Computed values

Crystal  Space group  Case  Functional  Remark  Isotropic HFCC of ²⁹Si [MHz]  A_dip(²⁹Si) (A∥ = A_iso + 2A_dip) [MHz]
c-silicon  -  monovacancy, charge -1, spin 1/2, about C2v symmetry, nucleus: Si with 4 Si at 2.36 to 2.38 Å, 4.05 Å from the atom with the most spin, mean of 2 alike  PBEsol on HSE06 geometries  not the lowest state that a search found; the ground state is unsure; rough, as it's sensitive to the k-mesh; the isotropic part lacks core polarization  -12.1  -3.15
4H-silicon carbide  P6_3mc, No. 186  Si-site Fe, 4H polytype, charge +1, spin 3/2, on the hexagonal site of Si, about C3v symmetry, nucleus: Si with 4 C at 1.87 to 1.89 Å, 3.13 Å from the atom with the most spin, mean of 3 alike  PBEsol on HSE06 geometries  the ground state is unsure; not a gapped ground state in this method; the isotropic part lacks core polarization  -12.0  -1.37
low quartz (silicon dioxide)  -  defect pair of Si-site Ge and Si-site B, charge 0, spin 1/2, about C1 symmetry, nucleus: Si with 4 O at 1.61 to 1.62 Å, 3.92 Å from the atom with the most spin  PBEsol on HSE06 geometries  the isotropic part lacks core polarization  1.92  -0.26
β-Si3N4  P63/m  B on Si's site next to C on N's site, charge +1, spin 1/2, on the N site with 3 Si at a mean 1.73 Å, about C1 symmetry, nucleus: Si with 3 N at 1.71 to 1.73 Å and 1 C at 1.88 Å, 1.88 Å from the atom with the most spin  PBEsol on HSE06 geometries  the isotropic part lacks core polarization  20.2  -1.78